YCu$_2$Zn(10$\bar{1}$2) surface (P6$_3$/mmc); DFT-r2SCAN; work function: 3.58 eV
TiV$_2$(21$\bar{3}$1) surface (P$\bar{3}$m1); r2SCAN+rVV10; work function: 3.57 eV
ScIrSe$_3$(110) surface (Pna2$_1$); r2SCAN+rVV10; work function: 4.94 eV
ReMn$_2$B(131) surface (Cmcm); DFT-r2SCAN; work function: 4.42 eV
HfTa$_8$MoGa$_2$(151) surface (Cccm); DFT-r2SCAN; work function: 4.13 eV
Sc$_2$GaAl$_5$(113) surface (P4/mmm); DFT-r2SCAN; work function: 4.08 eV
CaLuTaN$_3$(131) surface (C2/m); DFT-r2SCAN; work function: 1.78 eV
omega-phase Zr(11$\bar{2}$0) surface; r2SCAN+D4; work function: 4.20 eV [measured: Zr (P63/mmc): work function = 3.93 eV (mean of literature values)]
Ca4Nd2Pb2CO (P4/mmm), (110) surface; DFT-r2SCAN; work function: 2.07 eV
TiMo$_2$C$_2$(10$\bar{1}$3) surface (P$\bar{3}$m1); DFT-PBEsol; work function: 4.10 eV
Sc$_3$GaO(110) surface (Pm$\bar{3}$m); DFT-PBEsol; work function: 2.82 eV
tetragonal CrB(112) surface, spin-restricted; DFT-PBEsol; work function: 5.13 eV [measured: CrB (Cmcm): work function = 3 eV (thermionic emission)]
LiNiPdSb(112) surface (P4/nmm), spin-restricted; DFT-r2SCAN; work function: 4.11 eV
LiSb$_2$(211) surface (Fm$\bar{3}$m); r2SCAN+rVV10; work function: 3.75 eV
Ti2Be3Ge (P63/mmc), (10-12) surface; DFT-r2SCAN; work function: 3.68 eV
CaScO$_2$(100) surface (Fd$\bar{3}$m); DFT-r2SCAN; work function: 3.09 eV